First-principles data

At the harmonic transition-state theory on RPBE//rev-vdW-DF2 level, the reaction Ir(cod)* → Ir* + cod* on Ir(211) (cod: 1,5-cyclooctadiene) (remark: only an estimate, as no saddle converged) shows a log10 of the forward rate coefficient in s⁻¹ at 200 °C of -0.3, a log10 of the forward rate coefficient in s⁻¹ at 300 °C of 2.0, a log10 of the forward rate coefficient in s⁻¹ at 400 °C of 3.7 and a log10 kb (s⁻¹ per site, unit coverages) at 300 °C of 4.7.